With vdW-DF-cx, we obtain for tetragonal TiCu2Al5 (I4/mmm, tetragonal) a formation energy of -0.29 eV/atom.
Calculations on rhombohedral InGaCdO4 (R3m, rhombohedral) with PBEsol yield a formation energy of -1.55 eV/atom.